Simulation summary

## one strontium atom on an unsupported 1H-MoTe2 monolayer with a pair of tellurium vacancies stacked directly above one another in the two faces, as adsorbed, periodic sheet model with 61 atoms
r²SCAN+rVV10 results
highest occupied level relative to vacuum on the atom side: -4.25 eV
E_LUMO − E_vac (atom side): -3.44 eV

## one Nb atom on a free-standing pristine HfSe2 monolayer with the octahedral 1T structure, as adsorbed, periodic sheet model with 48 atoms
HSE06+rVV10 on r²SCAN+rVV10 geometries results
highest occupied level relative to vacuum on the atom side: -5.32 eV
E_LUMO − E_vac (atom side): -4.66 eV

## single Cd atom on freestanding 1H-phase WSe2 monolayer with both Se atoms removed from each of two neighbouring columns, as adsorbed, periodic sheet model with 77 atoms
r²SCAN+rVV10 results
highest occupied level relative to vacuum on the atom side: -5.01 eV
E_LUMO − E_vac (atom side): -4.34 eV

## Mn on free-standing pristine 1L h-BN under +2% biaxial strain (tensile), as adsorbed, periodic sheet model with 72 atoms
r²SCAN+rVV10 results
highest occupied level relative to vacuum on the atom side: -4.46 eV
E_LUMO − E_vac (atom side): -2.68 eV

## one Pb atom on free-standing monolayer h-BN with a 21.8° tilt boundary of pentagons and heptagons, with N-N bonds, where it lands from above, in a periodic sheet of 96 atoms
r²SCAN+rVV10 results
remark: the cell has a second, opposite boundary
highest occupied level relative to vacuum on the atom side: -5.02 eV
E_LUMO − E_vac (atom side): -2.86 eV